Calculated properties

SCAN predicts that orthorhombic In2B3N5 (Fmm2) (at 1.5 GPa) has an average electron effective mass of 0.49 m_e. GFN1-xTB (tight binding) predicts that cubic AlB3P4 (P-43m) has an average electron effective mass of 0.10 m_e. revPBE predicts that tetragonal CSi9 (I-4) has an average electron effective mass of 0.27 m_e. PBE gives monoclinic SnSi2O6 (C2) (on the lattice of Si2GeO6) an average electron effective mass of 0.56 m_e. TASK predicts that cubic Ag2LiScCl6 (Fm-3m) (at 3 GPa) has an average electron effective mass of 0.45 m_e. GLLB-SC predicts that zinc-blende ZnS (+0.8% biaxial strain in the (001) plane) has an average electron effective mass of 0.20 m_e. Measurements on unstrained ZnS (cubic, F-43m) find an electron mass of 0.34 m_e. PBEsol gives monoclinic B3P2As (Cm) an average electron effective mass of 0.34 m_e. PBE gives a 2D sheet of bismuth(III) telluride (Bi2Te3) an average electron effective mass of 0.11 m_e. PBEsol gives monoclinic Ge2Bi2Te5 (Cm) (+1% biaxial strain in the (010) plane) (remark: doubtful: the gap is so narrow that the bands may be inverted) an average electron effective mass of 0.16 m_e. rVV10 gives monoclinic SnPbBr4 (P2/m) an average electron effective mass of 0.37 m_e. PBEsol predicts that orthorhombic BaPbSn2O6 (Amm2) (-1% biaxial strain in the (001) plane) has an average electron effective mass of 0.24 m_e. PBEsol gives monoclinic InGa5N6 (Cm) (+0.5% biaxial strain in the (001) plane) an average electron effective mass of 0.13 m_e. PBE gives cubic Sr2TiSnO6 (Fm-3m) (remark: doubtful: the result may have an error that comes from the set-up or the analysis) an average electron effective mass of 3.06 m_e. PBEsol gives Hf3SnO8 (Amm2) an average electron effective mass of 0.52 m_e. PBEsol gives trigonal YInGa2O6 (P-3m1) an average electron effective mass of 0.29 m_e. rev-vdW-DF2 predicts that tetragonal magnesium silicofluoride (MgSiF6) (P4/mmm) has an average electron effective mass of 0.74 m_e. PBE gives tetragonal LiBiHfZrO6 (I-4) an average electron effective mass of 0.49 m_e. PBEsol predicts that monoclinic GeSiO4 (P21) has an average electron effective mass of 0.57 m_e. PBE gives hexagonal boron nitride an average electron effective mass of 0.53 m_e. PBEsol gives monoclinic HfZrSnGeO8 (Pm) an average electron effective mass of 0.38 m_e. r²SCAN predicts that rhombohedral HfSi5N8 (R-3m) has an average electron effective mass of 0.47 m_e. r2SCAN+rVV10 gives 1T-hafnium(IV) selenide (P-3m1) an average electron effective mass of 0.44 m_e. rev-vdW-DF2 predicts that cubic Cu8O2SeS (F-43m) (-3% biaxial strain in the (001) plane) has an average electron effective mass of 0.19 m_e. PBE gives Mg2SnS4 (Pnma) (-1.2% uniaxial strain along [010]) an average electron effective mass of 0.29 m_e.